[DFT-r2SCAN] tetragonal lithium beryllium arsenide (LiBeAs) (space group P4/nmm): net magnetic moment μ = 0.00 Bohr magnetons per atom
[DFT-r2SCAN] 2H-YCuO2: net magnetic moment μ = 0.00 Bohr magnetons per atom
[r2SCAN+rVV10] RbYS2 (space group R-3m): ρ_calc = 3.67 g/cm3, E_compound − E_competing phases = -205 meV per atom, crystal binding energy relative to isolated atoms = 5.01 eV/atom
[DFT-PBE] trigonal beryllium nickel nitride (Be2NiN2) (space group P-3m1): K_0 = 206 GPa
[DFT-r2SCAN] monoclinic AgTi(PO4)2 (space group C2/m): heat of formation = -2.25 eV/atom
[r2SCAN+U] orthorhombic rubidium iron fluoride (RbFe2F7) (space group Pmc2_1): ρ_calc = 3.78 g/cm3, E_compound − E_competing phases = 1 meV per atom
[r2SCAN+rVV10] orthorhombic lithium thallium mercury selenide (Li3TlHgSe3) (space group P222_1): net magnetic moment μ = 0.00 Bohr magnetons per atom
[r2SCAN+U] triclinic Fe2As2O7 (space group P1): highest magnetic moment on any atom = 3.43 μ_B, magnetization = 0.00 T, E(lowest non-FM order) − E(FM) = -7 meV per magnetic atom